First-principles data

r2SCAN predicts that the (100) surface of Al in Fm-3m has a surface energy σ of 1.1 J m-2. Measurements on Al (Fm-3m) find a mean surface energy of 0.98 J/m² (solid-vapor surface).
r2SCAN gives a (10-1) slab of lutetium metaphosphate in Cc a surface energy σ of 1.1 J m-2.
r2SCAN predicts that a (201) slab of AgHgS in C2/m has a surface energy σ of 0.2 J m-2.
r2SCAN predicts that a (211) slab of BaMo₂O₆Sr in Fm-3m has a surface energy σ of 1.4 J m-2.